Task: estimate the r2SCAN ΔSCF result for a Ga atom (neighbours O at 1.81, 1.82, 1.86 and 1.87 Å; nearest metal Zn at 2.91 Å) in a-GaZnO (Ga:Zn = 1:5) (melt-quench model no. 6, without defects) (remark: not checked against measurements; a learned potential made the glass).
Answer: Ga 2p XPS binding energy shift vs. the mean over Ga atoms in the defect-free film -0.14 eV

Task: estimate the LAK ΔSCF on r2SCAN geometries result for a Ga atom (neighbours O at 1.81, 1.82, 1.89 and 1.93 Å; nearest metal Ga at 2.79 Å; 2.06 Å from the defect) at an O vacancy (charge +2; the missing O was bonded to 3 Ga; nearest metals Ga at 1.7 Å, Ga at 2.1 Å, Ga at 2.2 Å, Ga at 2.5 Å and Ga at 3.3 Å) in a-InGaO (In:Ga = 1:5) (remark: not checked against measurements; a learned potential made the glass; without the cell's charged background, about 0.2 eV higher per unit of positive charge).
Answer: Ga 2p XPS binding energy shift vs. the mean over Ga atoms in the defect-free film 0.48 eV

Task: estimate the r2SCAN ΔSCF on HSE06 geometries result for a Ga atom (bonded to 1 H at 1.86 Å and 4 N at 1.97 to 2.02 Å; bonded to the added H; 5.8 Å into the Al0.25Ga0.75N from the interface at the metal face (0001) of Al0.25Ga0.75N) at interstitial H (charge -1; 5.1 Å into the Al0.25Ga0.75N from the interface at the metal face (0001) of Al0.25Ga0.75N) in a stack of Si3N4/Al0.25Ga0.75N structure with polar interfaces (remark: atoms' shifts narrowly missed their lab check; one small model of the interface).
Answer: XPS binding-energy shift of Ga 2p from the same atom's defect-free value -0.71 eV

Q: What does HSE06 ΔSCF on r2SCAN geometries give for Te on As's site next to interstitial H in zinc-blende GaAs (F-43m) (charge 0, atom: Ga with 1 H at 1.62 Å and 3 As at 2.43 Å, 1.6 Å from the defect) (remark: such values missed their lab check, which had only other elements; one k-point can split like atoms by about 0.3 eV)?
A: The ΔBE(Ga 2p) vs. defect-free bulk is -0.47 eV.

Task: estimate the r2SCAN ΔSCF on HSE06 geometries result for a Ga atom (bonded to 1 O at 1.90 Å and 3 N at 1.91 to 1.94 Å; bonded to the added O; 1.4 Å into the Al0.25Ga0.75N from the interface at the N face (000-1) of Al0.25Ga0.75N) at an N dangling bond (backed by two Ga and one Al) with O in place of the N (charge 0; 1.1 Å into the Al0.25Ga0.75N from the interface at the N face (000-1) of Al0.25Ga0.75N) in a stack of SiO2/Al0.25Ga0.75N structure with polar interfaces (remark: atoms' shifts narrowly missed their lab check; one small model of the interface).
Answer: Ga 2p XPS peak shift towards higher binding energy from the mean peak position inside defect-free Al0.25Ga0.75N 0.58 eV

Task: estimate the PBEsol ΔSCF on HSE06 geometries result for a Ga atom (bonded to 2 O at 1.78 to 1.95 Å and 2 N at 1.92 to 1.93 Å; 2.0 Å from the defect's centre; 0.7 Å into the GaN from the interface at the Ga face (0001) of GaN) at an N vacancy (charge -1; 1.3 Å into the GaN from the interface at the Ga face (0001) of GaN) in a stack of SiO2/GaN structure with polar interfaces (remark: atoms' shifts narrowly missed their lab check; one small model of the interface; atoms move off their sites).
Answer: Ga 2p XPS peak shift towards higher binding energy from the mean peak position inside defect-free GaN -0.43 eV, initial-state part of ΔE_B(Ga 2p) w.r.t. the mean E_B of interior sites in GaN with the defect absent -0.81 eV and final-state contribution to the Ga 2p binding-energy shift relative to the mean line inside defect-free GaN 0.38 eV

Q: What does HSE06 ΔSCF on r2SCAN geometries give for a Ga atom (neighbours O at 1.81, 1.86, 1.89 and 1.89 Å; nearest metal Zn at 3.06 Å) in amorphous InGaZnO_x (In/Ga/Zn molar ratio 2/1/3) (melt-quench model no. 6, without defects) (remark: not checked against measurements; a learned potential made the glass)?
A: The Ga 2p XPS binding energy shift vs. the mean over Ga atoms in the defect-free film is 0.35 eV.

Q: What does HSE06 ΔSCF on r2SCAN geometries give for a Ga atom (neighbours O at 1.83, 1.83, 1.85 and 1.95 Å; nearest metal Ga at 2.95 Å; 2.27 Å from the defect) at interstitial H (charge +1; as a hydroxyl; nearest metals Ga at 2.3 Å, Zn at 2.4 Å, Zn at 2.5 Å, Zn at 2.7 Å and Ga at 2.9 Å) in amorphous In-Ga-Zn oxide (In:Ga:Zn = 1:3:2) (remark: not checked against measurements; a learned potential made the glass; includes a lasting rearrangement of the glass; without the cell's charged background, about 0.2 eV higher per unit of positive charge)?
A: The Ga 2p XPS binding energy shift vs. the mean over Ga atoms in the defect-free film is 0.65 eV.

Task: estimate the HSE06 ΔSCF on r2SCAN geometries result for a Ga atom (with a share of the trapped electrons; neighbours O at 1.85, 1.89 and 1.94 Å; nearest metal Ga at 2.42 Å; 1.59 Å from the defect) at an O vacancy holding one H (charge -1; as H on metal; the missing O was bonded to 2 Ga and 1 Zn; nearest metals Ga at 1.6 Å, Ga at 1.6 Å, Zn at 2.3 Å, Ga at 2.9 Å and Ga at 3.1 Å) in a-GaZnO (Ga:Zn = 5:1) (remark: not checked against measurements; a learned potential made the glass; metals trap two of the electrons; without the cell's charged background, about 0.2 eV higher per unit of positive charge).
Answer: Ga 2p XPS binding energy shift vs. the mean over Ga atoms in the defect-free film -0.39 eV

Task: estimate the LAK ΔSCF on r2SCAN geometries result for a Ga atom (with a share of the trapped electrons; neighbours O at 1.94, 1.97, 2.01 and 2.04 Å; nearest metal Ga at 2.52 Å; 1.43 Å from the defect) at an O vacancy (charge 0; the missing O was bonded to 3 Ga; nearest metals Ga at 1.4 Å, Ga at 1.7 Å, Ga at 2.3 Å, Ga at 3.3 Å and Ga at 3.4 Å) in amorphous-phase Ga2O3 (remark: not checked against measurements; a learned potential made the glass; includes a lasting rearrangement of the glass).
Answer: Ga 2p XPS binding energy shift vs. the mean over Ga atoms in the defect-free film -0.84 eV

Task: estimate the r2SCAN ΔSCF on HSE06 geometries result for a Ga atom (bonded to 3 N at 1.93 to 1.94 Å; 2.0 Å from the defect's centre; 4.2 Å into the GaN from the interface at the N face (000-1) of GaN) at an N vacancy (charge +1; 3.6 Å into the GaN from the interface at the N face (000-1) of GaN) in a stack of fully strained Al0.25Ga0.75N epilayer on GaN(0001) (remark: atoms' shifts narrowly missed their lab check; one small model of the interface; the alloy is an ordered stand-in).
Answer: XPS binding-energy shift of Ga 2p from the same atom's defect-free value 0.54 eV

Q: What does r2SCAN ΔSCF give for a Ga atom (neighbours O at 1.78, 1.80 and 1.80 Å; nearest metal Zn at 2.99 Å; 2.55 Å from the defect) at an O vacancy (charge +2; the missing O was bonded to 3 Ga and 1 Zn; nearest metals Ga at 2.4 Å, Ga at 2.4 Å, Ga at 2.5 Å, Zn at 2.7 Å and Zn at 3.0 Å) in a-GaZnO (Ga:Zn = 2:1) (remark: not checked against measurements; a learned potential made the glass; includes a lasting rearrangement of the glass; without the cell's charged background, about 0.2 eV higher per unit of positive charge)?
A: The Ga 2p XPS binding energy shift vs. the mean over Ga atoms in the defect-free film is 1.08 eV.

Task: estimate the HSE06 ΔSCF on r2SCAN geometries result for a Ga atom (with a share of the trapped electrons; neighbours O at 1.88, 1.90 and 1.92 Å; nearest metal In at 2.60 Å; 2.47 Å from the defect) at interstitial H (charge -1; as a hydroxyl; nearest metals Ga at 2.5 Å, Ga at 2.6 Å, In at 2.8 Å, In at 3.0 Å and In at 3.1 Å) in a-InGaO (In:Ga = 1:2) (remark: not checked against measurements; a learned potential made the glass; metals trap two of the electrons, and in HSE06 such forms are almost never as stable as charge +1; includes a lasting rearrangement of the glass; without the cell's charged background, about 0.2 eV higher per unit of positive charge).
Answer: Ga 2p XPS binding energy shift vs. the mean over Ga atoms in the defect-free film 0.01 eV

Q: What does r2SCAN ΔSCF give for the complex formed by Ga-site Si and P-site Te in GaP (charge 0, atom: Ga with 3 P at 2.33 to 2.35 Å and 1 Te at 2.61 Å, 2.6 Å from the defect) (remark: such values missed their lab check, which had only other elements; one k-point can split like atoms by about 0.3 eV)?
A: The ΔBE(Ga 2p) vs. defect-free bulk is 0.10 eV, the initial-state contribution to the Ga 2p core-level shift relative to the perfect crystal is 0.14 eV and the ΔE_B(Ga 2p) due to final-state effects (vs. the pristine host) is -0.04 eV.

Q: What does HSE06 ΔSCF on r2SCAN geometries give for a Ga atom (neighbours O at 1.85, 1.86, 2.06 and 2.11 Å; H at 1.62 Å; nearest metal In at 3.07 Å; 1.62 Å from the defect) at an O vacancy holding two H (charge 0; as two H on metals; the missing O was bonded to 3 In and 1 Ga; nearest metals Ga at 1.8 Å, In at 2.3 Å, In at 2.4 Å, In at 2.5 Å and In at 3.6 Å) in amorphous In-Ga-Zn oxide (In:Ga:Zn = 10:1:1) (remark: not checked against measurements; a learned potential made the glass; includes a lasting rearrangement of the glass)?
A: The Ga 2p XPS binding energy shift vs. the mean over Ga atoms in the defect-free film is -0.03 eV.

Task: estimate the LAK ΔSCF on r2SCAN geometries result for a Ga atom (neighbours O at 1.89, 1.91, 1.94 and 2.05 Å; H at 1.65 Å; nearest metal In at 3.15 Å; 1.65 Å from the defect) at an O vacancy holding two H (charge 0; as two H on metals; the missing O was bonded to 3 In and 1 Ga; nearest metals Ga at 2.1 Å, In at 2.2 Å, In at 2.2 Å, In at 2.3 Å and In at 3.6 Å) in a-InGaO (In:Ga = 3:1) (remark: not checked against measurements; a learned potential made the glass).
Answer: Ga 2p XPS binding energy shift vs. the mean over Ga atoms in the defect-free film 0.05 eV